DFT results

Crystal & Space group & Case & Functional & Remark & Result \\
\hline
Pb-Sn compound PbSn & F222, no. 22 & +1% biaxial strain in the (100) plane & PBE+D3(BJ) & - & density of electronic states g(E) within roughly 0.2 eV on either side of the Fermi level 0.544 states/eV per atom \\
indium telluride In$_{2}$Te$_{3}$ & - & 2D sheet, on the lattice of Sb2Te3 & r2SCAN+SOC & doubtful & density of electronic states g(E) within roughly 0.2 eV on either side of the Fermi level 0.311 states/eV per atom \\
magnesium gallium antimonide Mg$_{6}$GaSb & P-6m2, no. 187 & on the lattice of In6GaSb & DFT-PBE & - & density of electronic states g(E) within roughly 0.2 eV on either side of the Fermi level 0.458 states/eV per atom \\
Li-Cd-Pb compound Li$_{2}$CdPb & Fm-3m, no. 225 & - & DFT-PBEsol & - & density of electronic states g(E) within roughly 0.2 eV on either side of the Fermi level 0.320 states/eV per atom; Fermi-surface average of v$_{F}$ 10.68 10⁵ m/s \\
nickel sulfide Ni$_{3}$S$_{2}$ & R32, no. 155 & -1.5% biaxial strain in the (0001) plane & rev-vdW-DF2 & - & density of electronic states g(E) within roughly 0.2 eV on either side of the Fermi level 0.404 states/eV per atom; energy relative to the unstrained structure 5.854 meV/atom; ⟨σ$_{∥}$⟩ (tension positive) -4.694 GPa \\
tantalum molybdenum telluride TaMoTe$_{4}$ & P-6m2, no. 187 & - & DFT (LDA) & - & density of electronic states g(E) within roughly 0.2 eV on either side of the Fermi level 0.555 states/eV per atom \\
PdAu & R-3m & - & DFT-PBE & - & density of electronic states g(E) within roughly 0.2 eV on either side of the Fermi level 0.654 states/eV per atom; Fermi-surface average of v$_{F}$ 5.039 10⁵ m/s \\
rutile NbO2 & P42/mnm & - & DFT-PBEsol & - & density of electronic states g(E) within roughly 0.2 eV on either side of the Fermi level 0.496 states/eV per atom \\
1T-TiSe2 & P-3m1 & at 2 GPa & DFT (r2SCAN) & - & density of electronic states g(E) within roughly 0.2 eV on either side of the Fermi level 0.253 states/eV per atom; Fermi-surface average of v$_{F}$ 4.303 10⁵ m/s \\
Nb-Ru-Cu-Al compound Nb$_{2}$Ru$_{4}$CuAl$_{3}$ & Amm2, no. 38 & +1.6% biaxial strain in the (010) plane & DFT-PBEsol & - & density of electronic states g(E) within roughly 0.2 eV on either side of the Fermi level 0.506 states/eV per atom; energy relative to the unstrained structure 6.896 meV/atom; ⟨σ$_{∥}$⟩ (tension positive) 4.816 GPa \\
Ga4N3P & P3m1 & -4.5% biaxial strain in the (10-10) plane, other dimensions held & DFT-PBE & - & density of electronic states g(E) within roughly 0.2 eV on either side of the Fermi level 0.045 states/eV per atom; energy relative to the unstrained structure 61.90 meV/atom; ⟨σ$_{∥}$⟩ (tension positive) -17.41 GPa \\
Au5Sn & R32 & - & DFT (LDA) & - & density of electronic states g(E) within roughly 0.2 eV on either side of the Fermi level 0.261 states/eV per atom \\
Na$_{3}$SbAs$_{2}$Cl$_{2}$ & Fmm2, no. 42 & at 6 GPa & DFT-PBEsol & doubtful & density of electronic states g(E) within roughly 0.2 eV on either side of the Fermi level 0.323 states/eV per atom \\
Mo-Ag-Pt compound Mo$_{6}$AgPt & Pm-3, no. 200 & - & DFT-PBE & - & density of electronic states g(E) within roughly 0.2 eV on either side of the Fermi level 0.787 states/eV per atom \\
In$_{3}$NPAs & P3m1, no. 156 & +1.5% biaxial strain in the (0001) plane & r2SCAN+D3(BJ) & - & density of electronic states g(E) within roughly 0.2 eV on either side of the Fermi level 0.093 states/eV per atom \\
Sr$_{2}$NaSiBr & P4mm, no. 99 & on the lattice of NaSr2SiI & DFT (r2SCAN) & - & density of electronic states g(E) within roughly 0.2 eV on either side of the Fermi level 0.126 states/eV per atom \\
Au-Ni-Pd-Sn compound AuNiPdSn & P3m1, no. 156 & -1% biaxial strain in the (11-20) plane & DFT-PBEsol & doubtful: the k-mesh, or the interpolation on it, may be too coarse & density of electronic states g(E) within roughly 0.2 eV on either side of the Fermi level 0.492 states/eV per atom \\
MoCSi & I4mm & +3% biaxial strain in the (001) plane & DFT-PBEsol & - & density of electronic states g(E) within roughly 0.2 eV on either side of the Fermi level 0.447 states/eV per atom; Fermi-surface average of v$_{F}$ 4.056 10⁵ m/s; energy relative to the unstrained structure 23.45 meV/atom; ⟨σ$_{∥}$⟩ (tension positive) 10.34 GPa \\
lanthanum iridium germanide LaIrGe$_{3}$ & I4mm, no. 107 & at 2 GPa & DFT (r2SCAN) & - & density of electronic states g(E) within roughly 0.2 eV on either side of the Fermi level 0.287 states/eV per atom \\
NbVN2 & Pmma & +0.5% biaxial strain in the (010) plane & DFT-PBE & - & density of electronic states g(E) within roughly 0.2 eV on either side of the Fermi level 0.322 states/eV per atom; energy relative to the unstrained structure 0.938 meV/atom; ⟨σ$_{∥}$⟩ (tension positive) 3.375 GPa \\
SiC & Cm & - & DFT-PBE & - & density of electronic states g(E) within roughly 0.2 eV on either side of the Fermi level 0.170 states/eV per atom \\
BiAuSSe & R3m, no. 160 & - & PBE+D3(BJ) & - & density of electronic states g(E) within roughly 0.2 eV on either side of the Fermi level 0.256 states/eV per atom; Fermi-surface average of v$_{F}$ 4.140 10⁵ m/s \\
zirconium titanium silicide Zr$_{3}$TiSi$_{4}$ & Pm, no. 6 & - & DFT (LDA) & - & density of electronic states g(E) within roughly 0.2 eV on either side of the Fermi level 0.297 states/eV per atom \\
V$_{6}$GeSi & Pm-3, no. 200 & +2.4% uniaxial strain along [001] & DFT-PBE & - & density of electronic states g(E) within roughly 0.2 eV on either side of the Fermi level 1.366 states/eV per atom; energy relative to the unstrained structure 3.505 meV/atom; tension-positive uniaxial stress 4.426 GPa \\
niobium vanadium carbide NbVC$_{2}$ & P4/mmm, no. 123 & - & DFT-PBE & - & density of electronic states g(E) within roughly 0.2 eV on either side of the Fermi level 0.508 states/eV per atom; Fermi-surface average of v$_{F}$ 5.131 10⁵ m/s \\
Cu3Au-type Pt$_{3}$Ti & - & +1.2% biaxial strain in the (001) plane & DFT-PBEsol & - & density of electronic states g(E) within roughly 0.2 eV on either side of the Fermi level 0.433 states/eV per atom; Fermi-surface average of v$_{F}$ 2.599 10⁵ m/s; energy relative to the unstrained structure 4.499 meV/atom; ⟨σ$_{∥}$⟩ (tension positive) 4.193 GPa \\
Sc$_{6}$BSnSi & P-6, no. 174 & - & BLYP & - & density of electronic states g(E) within roughly 0.2 eV on either side of the Fermi level 1.624 states/eV per atom \\
Ti-Li-Al compound TiLi$_{2}$Al & Fm-3m, no. 225 & - & DFT-PBE & - & density of electronic states g(E) within roughly 0.2 eV on either side of the Fermi level 0.585 states/eV per atom; Fermi-surface average of v$_{F}$ 3.364 10⁵ m/s \\
Cu$_{2}$SSe & P-6m2, no. 187 & - & AM05 & - & density of electronic states g(E) within roughly 0.2 eV on either side of the Fermi level 0.682 states/eV per atom; Fermi-surface average of v$_{F}$ 4.658 10⁵ m/s \\
V-Mo-Ru compound V$_{2}$MoRu & Fm-3m, no. 225 & at 6 GPa & WC & - & density of electronic states g(E) within roughly 0.2 eV on either side of the Fermi level 0.531 states/eV per atom \\
In-Ga-Bi compound InGa$_{2}$Bi$_{3}$ & P3m1, no. 156 & +2.25% biaxial strain in the (10-10) plane, other dimensions held & DFT (LDA) & - & density of electronic states g(E) within roughly 0.2 eV on either side of the Fermi level 0.159 states/eV per atom \\
Zn-Pd-Al compound ZnPdAl$_{2}$ & Fm-3m, no. 225 & - & DFT-PBE & - & density of electronic states g(E) within roughly 0.2 eV on either side of the Fermi level 0.496 states/eV per atom; Fermi-surface average of v$_{F}$ 7.376 10⁵ m/s \\